Cr3Sn (Pm-3n); DFT (PBEsol); mean density of states in a window of roughly ±0.2 eV centred on EF: 0.966 states/eV per atom
Ta₅Ni (C2/m); TASK; mean density of states in a window of roughly ±0.2 eV centred on EF: 0.764 states/eV per atom
Ca₂PdZn₂ (Immm); DFT-LDA; mean density of states in a window of roughly ±0.2 eV centred on EF: 0.573 states/eV per atom
InSn₃ (I4̄2d); GAM (remark: doubtful: the k-mesh, or the interpolation on it, may be too coarse); mean density of states in a window of roughly ±0.2 eV centred on EF: 0.496 states/eV per atom
Ti2PdNi3Al2 (P3m1); r2SCAN meta-GGA (remark: doubtful: the average over energy may be far from the value at the Fermi level itself, and can even change the other way); mean density of states in a window of roughly ±0.2 eV centred on EF: 0.667 states/eV per atom
CaCoGe (P4/nmm), at 6 GPa; HSE06 hybrid DFT; mean density of states in a window of roughly ±0.2 eV centred on EF: 0.341 states/eV per atom; shear modulus (VRH average): 59.24 GPa; VRH-averaged elastic modulus E: 148.4 GPa; elastic stiffness c11: 213.2 GPa; elastic stiffness c12: 55.86 GPa; elastic stiffness c13: 62.12 GPa
NpPt (Cmcm), +2% (001) biaxial strain; DFT-LDA; mean density of states in a window of roughly ±0.2 eV centred on EF: 4.049 states/eV per atom; mean magnitude of the group velocity on the Fermi surface: 0.963 10⁵ m/s; spin polarization around the Fermi energy: 83.56 %; maximum site-projected spin moment: 3.390 μB
CuSn₂Te₃ (Immm), +3.6% [100] uniaxial strain; vdW-DF3-opt2; mean density of states in a window of roughly ±0.2 eV centred on EF: 0.429 states/eV per atom
LaFeSi₃ (I4mm), -3% [110] uniaxial strain; vdW-DF; mean density of states in a window of roughly ±0.2 eV centred on EF: 0.457 states/eV per atom
Ti₄CoZn₃ (P4/mmm); r2SCAN+rVV10; mean density of states in a window of roughly ±0.2 eV centred on EF: 0.679 states/eV per atom
Hf₂NbSe₆ (C2/m); vdW-DF; mean density of states in a window of roughly ±0.2 eV centred on EF: 0.389 states/eV per atom
Ta₃Ga₄ (Immm); r2SCAN meta-GGA; mean density of states in a window of roughly ±0.2 eV centred on EF: 0.451 states/eV per atom
Ti₂Fe₃Al (P4/mmm), +3% [001] uniaxial strain; DFT (PBEsol); mean density of states in a window of roughly ±0.2 eV centred on EF: 0.953 states/eV per atom; E(ε) − E(0): 9.405 meV atom⁻¹; axial stress under uniaxial loading (tensile positive): 8.478 GPa
Sr₂RuAlO₆ (Fm3̄m), +2% (001) biaxial strain; BEEF-vdW (remark: not the ground state); mean density of states in a window of roughly ±0.2 eV centred on EF: 0.126 states/eV per atom; spin polarization around the Fermi energy: 26.74 %; maximum site-projected spin moment: 1.867 μB; E(ε) − E(0): 7.573 meV atom⁻¹; average in-plane stress (tensile positive): 5.194 GPa
Y₂TiPd₆ (P6/mmm); HISS (remark: doubtful); mean density of states in a window of roughly ±0.2 eV centred on EF: 0.427 states/eV per atom; maximum site-projected spin moment: 1.112 μB
Pd₂Ni (P3̄m1); DFT (PBEsol); mean density of states in a window of roughly ±0.2 eV centred on EF: 1.599 states/eV per atom; mean magnitude of the group velocity on the Fermi surface: 2.791 10⁵ m/s; spin polarization around the Fermi energy: -70.43 %; shear modulus (VRH average): 77.45 GPa; VRH-averaged elastic modulus E: 206.3 GPa; elastic stiffness c11: 318.8 GPa